Computed values

Q: What does LAK on r2SCAN geometries give for a hydroxyl's H at interstitial H (charge -1; with two electrons trapped on metals) in Ga-Zn-O in the amorphous phase (Ga:Zn at. ratio 2:1) (remark: such values missed their lab check, which had only other elements; a learned potential made the glass; some sites may ionize in a larger cell; some sites aren't minima in HSE06; most sites include a lasting rearrangement of the glass)?
A: The absolute ²H quadrupole coupling constant C_Q, averaged over 34 sites is 0.246 MHz, the min. absolute ²H QCC (C_Q, 34 sites) is 0.164 MHz, the largest absolute ²H quadrupole coupling constant C_Q among 34 sites is 0.313 MHz, the standard deviation (1σ) of the magnitude of the ²H quadrupolar coupling constant C_Q over 34 sites is 0.046 MHz, the mean magnitude of the nuclear quadrupole coupling constant C_Q of ²H over the 9 sites whose O is bonded to 2 Ga is 0.259 MHz and the average absolute value of C_Q(²H) across the 7 O–H sites whose O has 1 Ga and 1 Zn bonded neighbors is 0.277 MHz.

Q: What does HSE06 on r2SCAN geometries give for an H on metal at an O vacancy holding one H (charge -1; with two electrons trapped on metals) in In-Ga-O in the amorphous phase (In:Ga at. ratio 3:1) (remark: such values missed their lab check, which had only other elements; a learned potential made the glass; most sites may ionize in a larger cell; some sites aren't minima in HSE06; some sites include a lasting rearrangement of the glass; most sites are probably less stable than at charge +1)?
A: The mean absolute value of C_Q(H-2) over the 7 sites bonded to 1 In plus 1 Ga is 0.074 MHz.